When CaGaO₄B [Ccc2] is calculated with r²SCAN, the Ca a-axis RMS displacement at 298 K is 0.087 Å, the rms displacement u_rms of Ca along [010] at T = 298 K is 0.089 Å, the root-mean-square displacement of calcium along the c axis at 298 K is 0.094 Å, the Ga a-axis RMS displacement at 298 K is 0.087 Å, the rms displacement u_rms of Ga along [010] at T = 298 K is 0.091 Å and the root-mean-square displacement of gallium along the c axis at 298 K is 0.070 Å.

We ran r²SCAN on ordered Ge₀.₇₅Si₀.₂₅O₂ [P3₂21] and found that its root-mean-square displacement of germanium along the c axis at 298 K is 0.075 Å, its root-mean-square displacement of germanium perpendicular to the c axis at 298 K is 0.085 Å, its root-mean-square displacement of silicon along the c axis at 298 K is 0.076 Å, its root-mean-square displacement of silicon perpendicular to the c axis at 298 K is 0.084 Å, its root-mean-square displacement of oxygen along the c axis at 298 K is 0.102 Å and its root-mean-square displacement of oxygen perpendicular to the c axis at 298 K is 0.112 Å.

When Cr₂Cs₃Br₉ [P6₃/mmc] is calculated with r2SCAN+U+rVV10, the root-mean-square displacement of cesium along the c axis at 298 K is 0.168 Å, the root-mean-square displacement of cesium perpendicular to the c axis at 298 K is 0.157 Å, the root-mean-square displacement of chromium along the c axis at 298 K is 0.129 Å, the root-mean-square displacement of chromium perpendicular to the c axis at 298 K is 0.123 Å, the root-mean-square displacement of bromine along the c axis at 298 K is 0.151 Å and the root-mean-square displacement of bromine perpendicular to the c axis at 298 K is 0.146 Å.

When GdYV2O8 [I-4m2] is calculated with r²SCAN, the root-mean-square displacement of gadolinium along the c axis at 298 K is 0.064 Å, the root-mean-square displacement of gadolinium perpendicular to the c axis at 298 K is 0.071 Å, the root-mean-square displacement of yttrium along the c axis at 298 K is 0.066 Å, the root-mean-square displacement of yttrium perpendicular to the c axis at 298 K is 0.073 Å, the root-mean-square displacement of vanadium along the c axis at 298 K is 0.060 Å and the root-mean-square displacement of vanadium perpendicular to the c axis at 298 K is 0.071 Å.

When Ba3Cr2WO9 [P63/mmc] is calculated with r2SCAN+U, the root-mean-square displacement of oxygen along the c axis at 298 K is 0.077 Å and the root-mean-square displacement of oxygen perpendicular to the c axis at 298 K is 0.078 Å.

When AgZnGaSe3 [Cm] is calculated with r2SCAN+rVV10, the Ga a-axis RMS displacement at 298 K is 0.111 Å, the rms displacement u_rms of Ga along [010] at T = 298 K is 0.110 Å, the root-mean-square displacement of gallium along the c axis at 298 K is 0.114 Å, the Se a-axis RMS displacement at 298 K is 0.114 Å, the rms displacement u_rms of Se along [010] at T = 298 K is 0.123 Å and the root-mean-square displacement of selenium along the c axis at 298 K is 0.115 Å.

When Sr₃Fe₂Se₆O₁₈ [R3̄c] is calculated with r2SCAN+U, the root-mean-square displacement of oxygen along the c axis at 298 K is 0.126 Å and the root-mean-square displacement of oxygen perpendicular to the c axis at 298 K is 0.101 Å.

We ran r²SCAN on GaPtTi [P6₃/mmc] and found that its root-mean-square displacement of titanium along the c axis at 298 K is 0.087 Å, its root-mean-square displacement of titanium perpendicular to the c axis at 298 K is 0.077 Å, its root-mean-square displacement of platinum along the c axis at 298 K is 0.089 Å, its root-mean-square displacement of platinum perpendicular to the c axis at 298 K is 0.068 Å, its root-mean-square displacement of gallium along the c axis at 298 K is 0.103 Å and its root-mean-square displacement of gallium perpendicular to the c axis at 298 K is 0.070 Å.

When Th₂Rb₂S₅ [Cmce] is calculated with r2SCAN+rVV10, the S a-axis RMS displacement at 298 K is 0.102 Å, the rms displacement u_rms of S along [010] at T = 298 K is 0.102 Å and the root-mean-square displacement of sulfur along the c axis at 298 K is 0.101 Å.

When Mg₂AgF₅ [Cmcm] is calculated with r²SCAN, the F a-axis RMS displacement at 298 K is 0.116 Å, the rms displacement u_rms of F along [010] at T = 298 K is 0.109 Å and the root-mean-square displacement of fluorine along the c axis at 298 K is 0.106 Å.

We ran r²SCAN on TaHoCa₂O₆ [P2₁/c] and found that its Ta a-axis RMS displacement at 298 K is 0.057 Å, its rms displacement u_rms of Ta along [010] at T = 298 K is 0.055 Å, its root-mean-square displacement of tantalum along the c axis at 298 K is 0.056 Å, its O a-axis RMS displacement at 298 K is 0.085 Å, its rms displacement u_rms of O along [010] at T = 298 K is 0.085 Å and its root-mean-square displacement of oxygen along the c axis at 298 K is 0.088 Å.

We ran r2SCAN+rVV10 on KEu2I5 [P21/c] and found that its I a-axis RMS displacement at 298 K is 0.144 Å, its rms displacement u_rms of I along [010] at T = 298 K is 0.140 Å and its root-mean-square displacement of iodine along the c axis at 298 K is 0.151 Å.

When cuprous oxide (Cu₂O) [I4₁/amd] is calculated with r²SCAN, the root-mean-square displacement of copper along the c axis at 298 K is 0.174 Å, the root-mean-square displacement of copper perpendicular to the c axis at 298 K is 0.106 Å, the root-mean-square displacement of oxygen along the c axis at 298 K is 0.175 Å and the root-mean-square displacement of oxygen perpendicular to the c axis at 298 K is 0.086 Å.

We ran r²SCAN on ScSr₂SbO₆ [P2₁/c] and found that its Sr a-axis RMS displacement at 298 K is 0.081 Å, its rms displacement u_rms of Sr along [010] at T = 298 K is 0.087 Å, its root-mean-square displacement of strontium along the c axis at 298 K is 0.082 Å, its Sc a-axis RMS displacement at 298 K is 0.060 Å, its rms displacement u_rms of Sc along [010] at T = 298 K is 0.059 Å and its root-mean-square displacement of scandium along the c axis at 298 K is 0.060 Å.

We ran r2SCAN+rVV10 on rhombohedral cesium germanium bromide and found that its root-mean-square displacement of cesium along the c axis at 298 K is 0.223 Å, its root-mean-square displacement of cesium perpendicular to the c axis at 298 K is 0.200 Å, its root-mean-square displacement of germanium along the c axis at 298 K is 0.133 Å, its root-mean-square displacement of germanium perpendicular to the c axis at 298 K is 0.136 Å, its root-mean-square displacement of bromine along the c axis at 298 K is 0.207 Å and its root-mean-square displacement of bromine perpendicular to the c axis at 298 K is 0.197 Å.

We ran r2SCAN+rVV10 on ordered CaTe₀.₈S₀.₂ [Immm] and found that its Ca a-axis RMS displacement at 298 K is 0.107 Å, its rms displacement u_rms of Ca along [010] at T = 298 K is 0.128 Å, its root-mean-square displacement of calcium along the c axis at 298 K is 0.106 Å, its Te a-axis RMS displacement at 298 K is 0.098 Å, its rms displacement u_rms of Te along [010] at T = 298 K is 0.095 Å and its root-mean-square displacement of tellurium along the c axis at 298 K is 0.096 Å.